1. BaLa2In2Se7 [Pbam]: DFT (PBE) E_form -1.45 eV atom⁻¹
2. Ag2GeS3 [No. 36]: r²SCAN+D3 E_form -0.28 eV atom⁻¹; vs experiment: formation enthalpy = -198 kJ/mol (298 K, EMF)